Calculated properties

ScIr2Zn in P4/mmm by DFT-r2SCAN -> Sc 3d projected DOS at the Fermi level (states/eV per Sc atom) 0.18, Ir 5d projected DOS at the Fermi level (states/eV per Ir atom) 0.30, Zn 3d projected DOS at the Fermi level (states/eV per Zn atom) 0.015
Na2ScPaS4 in P2/m by DFT-r2SCAN -> Sc 3d projected DOS at the Fermi level (states/eV per Sc atom) 0.92, Pa 6d projected DOS at the Fermi level (states/eV per Pa atom) 0.38, Pa 5f projected DOS at the Fermi level (states/eV per Pa atom) 1.59, S 3p projected DOS at the Fermi level (states/eV per S atom) 0.043
Er2CoGe2 in C2/m by DFT-r2SCAN -> Er 5d projected DOS at the Fermi level (states/eV per Er atom) 0.46, Co 3d projected DOS at the Fermi level (states/eV per Co atom) 0.95, Ge 4s projected DOS at the Fermi level (states/eV per Ge atom) 0.014, Ge 4p projected DOS at the Fermi level (states/eV per Ge atom) 0.22
BaRhSi3 in I4mm by DFT-r2SCAN -> Ba 5d projected DOS at the Fermi level (states/eV per Ba atom) 0.25, Rh 4d projected DOS at the Fermi level (states/eV per Rh atom) 0.39, Si 3p projected DOS at the Fermi level (states/eV per Si atom) 0.27
Ni5Ga3Ge2 in Cmcm by DFT-r2SCAN -> Ni 3d projected DOS at the Fermi level (states/eV per Ni atom) 0.45, Ga 4s projected DOS at the Fermi level (states/eV per Ga atom) 0.037, Ga 4p projected DOS at the Fermi level (states/eV per Ga atom) 0.19, Ge 4s projected DOS at the Fermi level (states/eV per Ge atom) 0.034, Ge 4p projected DOS at the Fermi level (states/eV per Ge atom) 0.22
Sb2AsP in Pm by r2SCAN+rVV10 -> Sb 5s projected DOS at the Fermi level (states/eV per Sb atom) 0.019, Sb 5p projected DOS at the Fermi level (states/eV per Sb atom) 0.064, As 4s projected DOS at the Fermi level (states/eV per As atom) 0.021, As 4p projected DOS at the Fermi level (states/eV per As atom) 0.079, P 3p projected DOS at the Fermi level (states/eV per P atom) 0.051
SnV2O6 in C2/m by DFT-r2SCAN -> Sn 5s projected DOS at the Fermi level (states/eV per Sn atom) 0.035, Sn 5p projected DOS at the Fermi level (states/eV per Sn atom) 0.018, V 3d projected DOS at the Fermi level (states/eV per V atom) 0.61, O 2p projected DOS at the Fermi level (states/eV per O atom) 0.058
Zr5RuRh2 in Pbam by DFT-r2SCAN -> Zr 4d projected DOS at the Fermi level (states/eV per Zr atom) 0.92, Ru 4d projected DOS at the Fermi level (states/eV per Ru atom) 0.43, Rh 4d projected DOS at the Fermi level (states/eV per Rh atom) 0.35
GaRhO4 in P21/c by DFT-r2SCAN -> Ga 4s projected DOS at the Fermi level (states/eV per Ga atom) 0.003, Ga 4p projected DOS at the Fermi level (states/eV per Ga atom) 0.005, Rh 4d projected DOS at the Fermi level (states/eV per Rh atom) 0.24, O 2p projected DOS at the Fermi level (states/eV per O atom) 0.093
MgHfZr in I4mm by DFT-r2SCAN -> Hf 5d projected DOS at the Fermi level (states/eV per Hf atom) 0.59, Zr 4d projected DOS at the Fermi level (states/eV per Zr atom) 0.62
SrLa2Co in R-3m by DFT-r2SCAN -> Sr 4d projected DOS at the Fermi level (states/eV per Sr atom) 0.82, La 5d projected DOS at the Fermi level (states/eV per La atom) 0.65, La 4f projected DOS at the Fermi level (states/eV per La atom) 0.056, Co 3d projected DOS at the Fermi level (states/eV per Co atom) 0.22
NbAuIn2 in P4/mmm by DFT-r2SCAN -> Nb 4d projected DOS at the Fermi level (states/eV per Nb atom) 0.70, Au 5d projected DOS at the Fermi level (states/eV per Au atom) 0.048, In 5s projected DOS at the Fermi level (states/eV per In atom) 0.016, In 5p projected DOS at the Fermi level (states/eV per In atom) 0.087
MgSc2Hf3N6 in C2/m by DFT-r2SCAN -> Sc 3d projected DOS at the Fermi level (states/eV per Sc atom) 0.36, Hf 5d projected DOS at the Fermi level (states/eV per Hf atom) 0.33, N 2p projected DOS at the Fermi level (states/eV per N atom) 0.068
NiRh2 in P4/nmm by DFT-r2SCAN -> Ni 3d projected DOS at the Fermi level (states/eV per Ni atom) 1.11, Rh 4d projected DOS at the Fermi level (states/eV per Rh atom) 1.10
TbIrSi3 in I4mm by DFT-r2SCAN -> Tb 5d projected DOS at the Fermi level (states/eV per Tb atom) 0.23, Ir 5d projected DOS at the Fermi level (states/eV per Ir atom) 0.23, Si 3p projected DOS at the Fermi level (states/eV per Si atom) 0.19
Ca2Zr2BiSb in P4mm by r2SCAN+rVV10 -> Ca 3d projected DOS at the Fermi level (states/eV per Ca atom) 0.063, Zr 4d projected DOS at the Fermi level (states/eV per Zr atom) 0.65, Bi 6s projected DOS at the Fermi level (states/eV per Bi atom) 0.002, Bi 6p projected DOS at the Fermi level (states/eV per Bi atom) 0.025, Sb 5s projected DOS at the Fermi level (states/eV per Sb atom) 0.002, Sb 5p projected DOS at the Fermi level (states/eV per Sb atom) 0.027
Zr6IrSn2 in P-62m by DFT-r2SCAN -> Zr 4d projected DOS at the Fermi level (states/eV per Zr atom) 1.08, Ir 5d projected DOS at the Fermi level (states/eV per Ir atom) 0.39, Sn 5s projected DOS at the Fermi level (states/eV per Sn atom) 0.011, Sn 5p projected DOS at the Fermi level (states/eV per Sn atom) 0.23
LaCoIn in C2/m by DFT-r2SCAN -> La 5d projected DOS at the Fermi level (states/eV per La atom) 0.28, La 4f projected DOS at the Fermi level (states/eV per La atom) 0.052, Co 3d projected DOS at the Fermi level (states/eV per Co atom) 0.76, In 5s projected DOS at the Fermi level (states/eV per In atom) 0.017, In 5p projected DOS at the Fermi level (states/eV per In atom) 0.31
MgHfP2 in R-3m by DFT-r2SCAN -> Hf 5d projected DOS at the Fermi level (states/eV per Hf atom) 0.20, P 3p projected DOS at the Fermi level (states/eV per P atom) 0.15
Cu6TiMoSe8 in P-42m by DFT-r2SCAN -> Cu 3d projected DOS at the Fermi level (states/eV per Cu atom) 0.061, Ti 3d projected DOS at the Fermi level (states/eV per Ti atom) 0.015, Mo 4d projected DOS at the Fermi level (states/eV per Mo atom) 0.81, Se 4p projected DOS at the Fermi level (states/eV per Se atom) 0.080
NiIrP in F-43m by DFT-r2SCAN -> Ni 3d projected DOS at the Fermi level (states/eV per Ni atom) 0.62, Ir 5d projected DOS at the Fermi level (states/eV per Ir atom) 0.48, P 3p projected DOS at the Fermi level (states/eV per P atom) 0.23
Ba6IrO2 in C2/c by r2SCAN+rVV10 -> Ba 5d projected DOS at the Fermi level (states/eV per Ba atom) 0.45, Ir 5d projected DOS at the Fermi level (states/eV per Ir atom) 0.073, O 2p projected DOS at the Fermi level (states/eV per O atom) 0.031
V6CoIr in Pm-3 by DFT-r2SCAN -> V 3d projected DOS at the Fermi level (states/eV per V atom) 0.56, Co 3d projected DOS at the Fermi level (states/eV per Co atom) 0.63, Ir 5d projected DOS at the Fermi level (states/eV per Ir atom) 0.13
Sc5Zr5Ge6 in Amm2 by DFT-r2SCAN -> Sc 3d projected DOS at the Fermi level (states/eV per Sc atom) 0.57, Zr 4d projected DOS at the Fermi level (states/eV per Zr atom) 0.53, Ge 4s projected DOS at the Fermi level (states/eV per Ge atom) 0.003, Ge 4p projected DOS at the Fermi level (states/eV per Ge atom) 0.050
Ba6H8S in R-3 by DFT-r2SCAN -> Ba 5d projected DOS at the Fermi level (states/eV per Ba atom) 0.24, H 1s projected DOS at the Fermi level (states/eV per H atom) 0.003, S 3p projected DOS at the Fermi level (states/eV per S atom) 0.013
GdPdPtIn in P63mc by DFT-r2SCAN -> Gd 5d projected DOS at the Fermi level (states/eV per Gd atom) 0.63, Gd 4f projected DOS at the Fermi level (states/eV per Gd atom) 0.030, Pd 4d projected DOS at the Fermi level (states/eV per Pd atom) 0.17, Pt 5d projected DOS at the Fermi level (states/eV per Pt atom) 0.20, In 5s projected DOS at the Fermi level (states/eV per In atom) 0.051, In 5p projected DOS at the Fermi level (states/eV per In atom) 0.71
Cr2Ni6Ru in C2/m by DFT-r2SCAN -> Cr 3d projected DOS at the Fermi level (states/eV per Cr atom) 0.80, Ni 3d projected DOS at the Fermi level (states/eV per Ni atom) 1.08, Ru 4d projected DOS at the Fermi level (states/eV per Ru atom) 0.78
Ca8Ir2Au in Cm by DFT-r2SCAN -> Ca 3d projected DOS at the Fermi level (states/eV per Ca atom) 0.32, Ir 5d projected DOS at the Fermi level (states/eV per Ir atom) 0.17, Au 5d projected DOS at the Fermi level (states/eV per Au atom) 0.032
Hf2Ta2Ru in I4/mmm by DFT-r2SCAN -> Hf 5d projected DOS at the Fermi level (states/eV per Hf atom) 0.87, Ta 5d projected DOS at the Fermi level (states/eV per Ta atom) 1.15, Ru 4d projected DOS at the Fermi level (states/eV per Ru atom) 0.37
La3Zn22 in I41/amd by DFT-r2SCAN -> La 5d projected DOS at the Fermi level (states/eV per La atom) 0.78, La 4f projected DOS at the Fermi level (states/eV per La atom) 0.10, Zn 3d projected DOS at the Fermi level (states/eV per Zn atom) 0.006
Sc3RhZn8 in R3m by DFT-r2SCAN -> Sc 3d projected DOS at the Fermi level (states/eV per Sc atom) 0.90, Rh 4d projected DOS at the Fermi level (states/eV per Rh atom) 0.36, Zn 3d projected DOS at the Fermi level (states/eV per Zn atom) 0.011
Ti3TaNb4 in Immm by DFT-r2SCAN -> Ti 3d projected DOS at the Fermi level (states/eV per Ti atom) 1.39, Ta 5d projected DOS at the Fermi level (states/eV per Ta atom) 1.12, Nb 4d projected DOS at the Fermi level (states/eV per Nb atom) 1.04